Calculated properties

Q: What does PET-OMat-S (machine-learned potential) give for Cr₃MnSe₄ [P2/m] (+3.6% uniaxial strain along [100])?
A: The elastic strain energy is 4.208 meV atom⁻¹ and the uniaxial stress (tension positive) is 2.057 GPa.

Q: What does PBE give for HfTi₃O₈ [Cmmm] (+1% uniaxial strain along [100])?
A: The mean atomic volume is 11 Å³ per atom.